Compound, Space group, Case, Functional, Result
BiSbSe2Te, -, "two-dimensional crystal, bilayer, parallel stacking, Se over Bi", r²SCAN+D3(BJ), binding energy of the two layers 0.292 J/m²
AlInAs2, "R3m, #160", -, RPBE, mean electron effective mass 0.04 electron masses
NbTaLi2O6, "R3, #146", 2:2 superlattice, TPSS, computed band gap 3.61 eV
TiTe2, -, sheet, PBE+D3(BJ), formation energy -0.55 eV per atom